DFT results

DFT-PBE run on hexagonal tantalum disilicide, (0001) surface, 10.9 Å slab finished: work function = 4.35 eV [expt.: TaSi2 (P6222): work function = 4.71 eV (298 K)]
DFT-PBEsol run on PtSSe, phosphorus incorporated on the selenium sublattice (P_Se) in a sheet, 1 out of 12 (remark: doubtful) finished: work function = 5.25 eV
DFT-PBE run on NaCrSe₂ (R3̄m, rhombohedral), (112̄0) surface, 3.7 Å slab finished: work function = 4.08 eV
DFT-PBE run on ordered PtGe₀.₅Si₀.₅ (P4mm, tetragonal), (110) surface, 4.9 Å slab finished: work function = 4.72 eV
DFT-PBE run on PtPdGeSi (Pmn2₁, orthorhombic), (100) surface, 5.4 Å slab finished: work function = 4.59 eV
DFT-PBEsol run on β-molybdenum disilicide (P6₂22, hexagonal), (0001) surface, 11.0 Å slab finished: work function = 4.28 eV [expt.: MoSi2 (I4/mmm): work function = 4.5 eV (approximate mid-value of reported values)]
DFT-PBEsol run on YCuAs₂ (P4/nmm, tetragonal), (100) surface, 5.8 Å slab finished: work function = 4.38 eV
DFT-PBE run on ordered Hf₀.₅Ti₀.₅GeSi (F222, orthorhombic), (110) surface, 4.4 Å slab finished: work function = 4.38 eV